{"formula": "SrAuSi", "sg": "P213", "xc": "r2SCAN", "net magnetic moment [μB/atom]": 0.00}
{"formula": "LaThB2C2", "sg": "P2/m, no. 10", "xc": "r2SCAN", "volume [Å³/atom]": 16.1}
{"formula": "cubic (3C) SiC with aluminum doping of 10^20.4 cm⁻³, annealed at 1200 °C after growth at 2000 °C, an anion share of 1 and a hydrogen pressure of 10^−1 bar", "xc": "VASP (PBEsol with hybrid band edges)", "remark": "hydrogen from H2 or its compound with the anion, whichever gives it the lower chemical potential", "log10 of the holes per cm³": 20.37, "acceptor level [eV]": 0.0839, "supersaturation [eV]": 0.339}
{"formula": "wolfram", "sg": "Pm-3n, no. 223", "xc": "PBE", "formation energy [eV/atom]": 0.09}